| crystal | symmetry | case | theory | remark | result |
|---|---|---|---|---|---|
| an N vacancy with added 2 H near the interface of Si3N4 on Si(001) | - | 3.7 Å into the amorphous Si3N4 from interface 1 | TASK | one site in one model; shallow levels aren't counted; the passivant doesn't stay bonded at the defect; the defect moves or rebonds away from this site | stable charge with the Fermi level at the VBM of Si 1 e; stable charge with the Fermi level at the CBM of Si -1 e |
| Al₀.₂₅Ga₀.₇₅N/Si₃N₄ heterostructure formed on the polar surfaces of Al₀.₂₅Ga₀.₇₅N | - | N atom (bonded to 1 N at 1.53 Å and 2 Si at 1.81 to 1.86 Å; 0.0 Å from the defect's centre; 3.4 Å into the amorphous Si3N4 from the interface at the N face (000-1) of Al0.25Ga0.75N) at an N dangling bond (backed by two Si) (charge +1; 3.4 Å into the amorphous Si3N4 from the interface at the N face (000-1) of Al0.25Ga0.75N) in a stack | HSE06 ΔSCF | atoms' shifts narrowly missed their lab check; one small model of the interface; the defect has rebonded away from its first site; includes this model's interface dipole | core-level N 1s binding-energy shift (relative to the mean line inside the Al0.25Ga0.75N without the defect) 1.94 eV |
| gas-phase reaction Mo(CO)5 + SiF(OH)(OSiH3)2 → MoH(OSiF(OSiH3)2)(CO)5 | - | second reactant: a molecular model of a silanol beside a fluoride; surface modeled: silica | PW6B95-D3(BJ)//ωB97X-D3(BJ) | not checked against measurements; the path may end in a higher isomer of the product | reaction enthalpy at 298 K -10.7 kJ/mol |
| vitreous As₂Se₃ | - | reaction Se-Se + HF → Se-F + H-Se of one molecule with one Se-Se bond, selected Se–Se bond, r = 2.35 Å, low TS energy, attacked Se bound to 1 Se and 1 As, leaving Se bound to 1 Se and 1 As at 92° to the bond | PBE0-D3(BJ) on r²SCAN+rVV10 geometries | a learned potential made the glass | calculated gap of the cell at Γ (before the molecule comes) 2.62 eV; calculated gap of the cell at Γ (with the molecule beside it, before it reacts) 2.60 eV |
| diamond (Fd-3m) with N on 3.12% of the C sites (5.5×10²¹ cm⁻³) | - | periodic array of neutral dopants, at the undoped r2SCAN lattice, site symmetry 3m, no spin-orbit coupling | TASK on r²SCAN geometries | not checked against measurements | shift of the valence band edge on doping (aligned at the host's cores) -0.103 eV; spectral weight kept by the valence band edge 94 %; share of the valence band edge on N 6.5 %; spin splitting of the valence band edge (minority minus majority) 0.094 eV |
| gas-phase dissociation ScCl2(OSiMe3)⁺ → ScCl(OSiMe3) + Cl⁺ | - | - | ωB97M-V//ωB97X-D3(BJ) | not checked against measurements | dissociation energy at 0 K 8.88 eV |
| Ti₃AlC(001)/monoclinic HfO₂(001)/Ti₃AlC(001) | - | O atom (bonded to 1 Al at 1.90 Å and 2 Hf at 2.00 to 2.12 Å; 2.7 Å from the defect's centre; 1.9 Å into the monoclinic HfO2(001) from the electrode's outer plane) at a Ti vacancy (in the electrode's outer plane) in a stack | LAK ΔSCF on r²SCAN geometries | atoms' shifts narrowly missed their lab check; one small model of the interface; atoms move off their sites; the stack's own moments are left out; the shift's zero is unsure by a few tenths of an eV | core-level O 1s binding-energy shift (relative to the mean line 3 to 5.5 Å from the metal in the monoclinic HfO2(001) without the defect) -0.48 eV |
| gas-phase reaction Ru(cymene) + Si(OH)(NH2)3 → RuH(OSi(NH2)3)(cymene) | - | second reactant: a molecular model of a silanol on nitride; surface modeled: silicon nitride; cymene: p-cymene | ωB97X-D3(BJ) (ωB97X-V for some structures) | the new group bends back onto the metal, which a surface may not allow | zero-point contribution to the reaction enthalpy 9.4 kJ/mol |
| zinc-blende AlAs | F-43m | Fe on Al's site, in its lowest form at each charge | DD-r²SCAN | not checked against measurements | relaxation volume (charge 0) -0.1 Å³; slope of the formation energy with tensile biaxial strain in the (001) plane (charge 0) 1 meV/%; slope of the formation energy with tensile strain under uniaxial stress along [110] (charge 0) 0 meV/% |
| Si₀.₅Ge₀.₅(100)(2×1) with two Cl per dimer (one on each atom) | - | etch step (*Si)GeCl3 + *Si-Cl → *Si-*Si + GeCl4(g), where the two that stay were already bonded before the step (GeCl4 leaving, with a neighbour's Cl; once the site has reacted with 2 HCl), Ge site with initial Ge-Cl bond lengths of 2.15, 2.16 and 2.16 Å and Ge-Si of 2.45 Å, cleavage of the 2.45 Å bond, 1.22 nm² surface cell | HSE06-D3(BJ)//r²SCAN+rVV10 | r2SCAN+rVV10 missed its lab check on desorption; includes the strain of a crowded layer; may include the relief of strain in an etched pit; one random arrangement of the alloy | reaction energy (to the separated products) 1.90 eV; desorption energy of the gaseous product 0.54 eV |
| excess Co atom in non-crystalline Na₂Si₂O₅ | - | defect charge 0, ensemble average over cells | PBEsol on r²SCAN geometries | not checked against measurements; a learned potential made the glass; an electronic state is unsure; a lower path may be missing | barrier to migrate 10 Å from its lowest site 1.99 eV |
| the reaction CHCHO* → CHCO* + H* on Ir(100) | - | - | RPBE//rev-vdW-DF2 | not checked against measurements | reaction energy (each species adsorbed separately) -0.39 eV |
| Mo | Im3̄m | Ru-N pair (Ru on Mo's site and interstitial N), 108-site cell, d_pair = 3.55 Å, 2 host neighbors in common, CN(N–Mo) = 6 | r²SCAN | - | change in the relaxation volume on pairing 0.0 Å³; largest displacement of a host atom 0.37 Å; Bader charge of Ru -0.82 e; shortest Ru-Mo distance 2.72 Å; displacement of Ru off the lattice site 0.05 Å; Bader charge of N -1.51 e |
| monoclinic HfO₂ (1̄11) slab, initially bare and then modified by exchanging O for 2 Cl (3.1 per nm²) | - | recoil ejection of Hf from the surface, kick along the outward normal to the Hf atom, which has 5 Hf-O and 1 Hf-Cl bonds to the surface and lies 2.63 Å below the highest atom, 1.31 nm² cell at 0 K, one trajectory after a recoil of 22.56 eV, the departing fragment being the kicked atoms with any ligands that hung on them, less any that have broken away | r²SCAN molecular dynamics | may be off, as the trajectory didn't conserve energy well | magnetic moment within the departing fragment's atomic spheres (at 109.86 fs) 0.00 μB; magnetic moment within the departing fragment's atomic spheres (at 137.34 fs) 0.00 μB; magnetic moment within the departing fragment's atomic spheres (at 183.61 fs) 0.00 μB; magnetic moment within the departing fragment's atomic spheres (at 259.21 fs) 0.03 μB; magnetic moment within the departing fragment's atomic spheres (at 321.28 fs) 0.00 μB; magnetic moment within the departing fragment's atomic spheres (at 391.73 fs) 0.00 μB |
| an O vacancy near the interface of amorphous Al2O3 on SnO(001) | - | 1.1 Å into the amorphous Al2O3 from interface 1 | r²SCAN+rVV10 | one site in one model; one charge is only metastable; the same calculation in HSE06 missed its lab check | transition level above valence band of SnO (+1/0) -0.69 eV |
| β-Ga2O3 | C2/m | Fe on Ga's site next to In on Ga's site, charge 0, spin 5/2, on the Ga site with 6 O at a mean 2.00 Å and the Ga site with 6 O at a mean 2.00 Å, about C1 symmetry | DD-PBE0 on HSE06 geometries | - | net spin on all the Fe atoms 4.32 electrons; net spin on all the Ga atoms 0.03 electrons; net spin on all the In atoms 0.00 electrons; net spin on all the O atoms 0.65 electrons |
| reaction in water in which H₂SO₅ oxidizes the Si–C bond of Si(OSiH₃)(OH)₂-CH₃ (a molecular model of an organosilicate low-k material) | - | +3 explicit H2O, [preassociated etchant] = 1 M, stepwise oxidation | ωB97M-V/C-PCM//B3LYP-D4 | this method missed its lab check | Gibbs energy of the reactant complex relative to the separated reactants (25 °C) 10.3 kJ/mol; Gibbs energy of the first transition state relative to the separated reactants (Si-O forms and H transfer, 25 °C) 75.4 kJ/mol; Gibbs energy of the intermediate relative to the separated reactants (adduct, 25 °C) 78.2 kJ/mol; Gibbs energy of the product complex relative to the separated reactants (25 °C) -333.3 kJ/mol |
| oxidation of the Al–As bond in the AlAs cluster model Al(OH)₂(H₂O)-AsH₂ by Br₂ in aqueous solution | - | with 3 extra water molecules treated explicitly, 1 mol L⁻¹ etchant, oxidation via a multistep mechanism | ωB97M-V/C-PCM//B3LYP-D4 | this method missed its lab check; no saddle was found, so a constrained structure stands in for it; in ωB97M-V/SMD it lies below a neighboring minimum, so is no barrier from that side; includes the metal's uptake of water; the metal may hold too few waters | Gibbs energy of the first transition state relative to the separated reactants (As-Br forms and Br-Br breaks, 25 °C) -3.8 kJ/mol; Gibbs energy of the second transition state relative to the separated reactants (As-O forms, 25 °C) -192.9 kJ/mol |
| the reaction SiH2I* → SiH2* + I* on Si-terminated HfSi(210) (axes b < c < a) | - | - | harmonic transition-state theory on rev-vdW-DF2 | this method missed its lab check on barriers | log10 of the forward rate constant in s⁻¹ (200 °C) 12.4; log10 of the forward rate constant in s⁻¹ (300 °C) 12.4; log10 of the forward rate constant in s⁻¹ (400 °C) 12.4; log10 of the backward rate constant in s⁻¹ (300 °C, per site at unit coverages) 10.7 |
| H/Si(100)-(2×1) (1 ML, one H per dimer atom) | - | Mo atom (in Cl4HMo; bonded to H and 4 Cl) of reacted MoOCl4 (split into Cl4Mo (on H) and O (on Si)), areal coverage of 0.85 per square nanometer | HSE06 ΔSCF on r²SCAN+rVV10 geometries | not checked against measurements; other products may be lower; less sure, as electrons probably drifted into a level that the hole pulls down; about the mean of a spin-split line; less sure for a transition metal in a compound | core-level Mo 3d5/2 binding-energy shift (relative to Mo bonded to O and 4 Cl in gaseous MoOCl4) -4.88 eV |
| substitutional N on the O site near the a-SiO₂/a-InGaZnO₄ interface, model 2 | - | 3.5 Å from interface 2 on the amorphous InGaZnO₄ side | HISS | one site in one model; a metastable level in HSE06; includes a wider rearrangement of the stack; the same calculation in HSE06 missed its lab check | transition level above valence band of amorphous InGaZnO4 (+2/+1) 1.89 eV |
| nitrogen on the oxygen site near the interface of a-Al₂O₃ on a-InGa₃Zn₂O₈ | - | 5.2 Å from interface 1 in a-Al₂O₃, coordinated by 4 Al | HSE06 | one site in one model; includes a wider rearrangement of the stack; not converged with the cell's size; this method missed its lab check | transition level above valence band of amorphous Al2O3 (+3/+1) 1.42 eV; transition level below conduction band of amorphous Al2O3 (+3/+1) 4.02 eV |
| gas-phase ion-pair formation e⁻ + ZnCl2(NHMe2) → ZnCl(NHMe2)⁺ + Cl⁻ + e⁻ | - | - | CCSD(T)//ωB97X-D3(BJ) | not checked against measurements | thermochemical threshold energy at 0 K 6.97 eV |
| MgO | - | complex formed by fluorine replacing oxygen and titanium replacing magnesium, charge +1, spin 1, about C4v symmetry, nucleus: O with 6 Mg at 2.08 to 2.15 Å, 3.62 Å from the atom with the most spin, mean of 4 alike | HSE06 | - | isotropic ¹⁷O hyperfine coupling a -0.11 MHz; axial ¹⁷O hyperfine coupling b (A∥ = a + 2b) -0.26 MHz; quadrupole coupling eQVzz/h of ¹⁷O 0.35 MHz; field-gradient asymmetry η 0.72; net spin on the atom (in its Voronoi cell) 0.001 electrons |
| Ge_i in Si-rich a-SiN:H with 13 at.% H | - | charge q = +1, EF − E_VBM = Eg/2, mean of the per-cell minimum-energy sites | r²SCAN | not checked against measurements; the glass is a bond-switching model; an electronic state is unsure | solution energy (against bulk Ge) 2.32 eV; solution energy (against a free Ge atom) -1.55 eV |
| a shorted capacitor of polar (Pca21) ZrO2 (001) between Mo(110) electrodes | - | 8 cation planes thick, bcc Mo strained to fit the film, abrupt single-domain model, polarization counted from cubic fluorite, with 1/2 H added for each outermost cation at its top interface, polarized away from the top interface | TASK on r²SCAN+rVV10 geometries | the same calculation in HSE06 missed its lab check | electron barrier (interface that the polarization points away from) 1.85 eV; electron barrier (interface that the polarization points toward) 1.68 eV; hole barrier (interface that the polarization points away from) 3.27 eV; hole barrier (interface that the polarization points toward) 3.43 eV |
| Mn substituting for Mo at the coincidence interface of tetragonal MoSi2(110) with β-Si3N4(0001) | - | substituting for Mo 1.1 Å from the interface plane, one solute atom per 0.53 nm², matched at 3:1 surface cells, rotated by 29.9°, Si3N4 strained by 3.1% and 2.8% | r²SCAN | not checked against measurements; an idealized interface, with no sites tried inside the Si3N4 | segregation energy from a substitutional site in bulk MoSi2 (negative if bound) -1.11 eV |
| hydroxylated α-cristobalite SiO₂(101) with 4.9 single silanols per nm² | - | reaction O-WCl4* + H2 → O-WHCl3* + HCl (co-reactant's ligand exchange; following O-H* + WCl5 → O-WCl4* + HCl; the grafted W is bonded to one O and one OH of the surface), slab model with a 1.63 nm² lateral cell | transition-state theory on HSE06-D3(BJ)//r²SCAN+rVV10 with a ωB97M-V cluster correction | r2SCAN+rVV10 missed its lab check on barriers | log10 of the rate of crossing the barrier in s⁻¹ (from the gas at 1 Torr, per free site, 100 °C) -9.8; log10 of the rate of crossing the barrier in s⁻¹ (from the gas at 1 Torr, per free site, 200 °C) -6.7; log10 of the rate of crossing the barrier in s⁻¹ (from the gas at 1 Torr, per free site, 300 °C) -4.8; log10 of the rate of crossing the barrier in s⁻¹ (from the gas at 1 Torr, per free site, 400 °C) -3.4 |
| β-Ga₂O₃ (C2/m) with substitutional Pb_Ga at a concentration of 3.2×10²¹ cm⁻³ (8.33% of Ga sites) | - | periodic supercell, dopant charge state q = 0, site next to 6 O, undoped r2SCAN cell parameters, site point group m, SOC not included | LAK on r²SCAN geometries | not checked against measurements; its carriers are neither clearly free nor bound | calculated mean energy of the majority-spin impurity band in the gap (above the valence band edge) 2.26 eV; calculated bottom of the majority-spin impurity band in the gap (above the valence band edge) 1.65 eV; calculated top of the majority-spin impurity band in the gap (above the valence band edge) 2.45 eV; filling of the majority-spin impurity band in the gap 98 %; share on Pb of the majority-spin impurity band in the gap 38 %; share on Pb's neighbors of the majority-spin impurity band in the gap 50 % |
| AlN | - | lithium replacing aluminum, charge 0, spin 1, about Cs symmetry, nucleus: N with 3 Al at 1.83 to 1.86 Å and 1 Li at 1.90 Å, 3.32 Å from the atom with the most spin, mean of 2 alike | r²SCAN on HSE06 geometries | in a test radical the isotropic part was over 25% off the all-electron value | isotropic ¹⁴N hyperfine coupling a 4.36 MHz; axial ¹⁴N hyperfine coupling b (A∥ = a + 2b) 2.69 MHz |
| Pd₂Si | P6̄2m | B trapped at a vacancy of Pd, B–vacancy complex on the most favourable inequivalent Pd site, first shell 2 Si and 4 Pd, with vacancy formation, B drawn from solid α-rhombohedral B, Pd reservoir the pure element | RPBE on rescaled r²SCAN geometries | not checked against measurements; a site further from the vacancy may bind it more | solution energy (without zero-point energy) 2.48 eV |
| amorphous In-Zn oxide (In:Zn = 2:1) | - | In atom (bonded to 5 O; 3.57 Å from the defect) at interstitial H (charge -1; as a hydroxyl; nearest metals Zn at 2.4 Å, Zn at 2.5 Å, In at 2.7 Å, In at 2.8 Å and In at 3.0 Å) | LAK on r²SCAN geometries | such values missed their lab check, which had only other elements; a learned potential made the glass; metals trap two of the electrons, and in HSE06 such forms are almost never as stable as charge +1; includes a lasting rearrangement of the glass | quadrupole coupling C_Q of ¹¹⁵In 310 MHz |